Task: estimate the r2SCAN+U result for orthorhombic NiTeO4 [P21212, orthorhombic].
Answer: maximum local magnetic moment 1.69 μ_B, spontaneous magnetization 0.00 T and FM stabilisation energy against the most favourable competing order -7 meV per magnetic atom

Q: What does optB86b-vdW give for trigonal CsAc5Bi4S2 [P-3m1, trigonal]?
A: The V/N is 38.2 Å^3/atom.

Q: What does r2SCANh give for Si3P2S6 [I-43m]?
A: The calculated smallest direct gap is 3.83 eV, the ρ is 2.22 g/cm³ and the E_compound − E_competing phases is 56 meV/atom.

Q: What does PBE0 give for tetragonal NaLi2AlF6 [I41/acd, tetragonal]?
A: The calculated smallest direct gap is 10.41 eV, the ρ is 2.67 g/cm³ and the E_compound − E_competing phases is 17 meV/atom.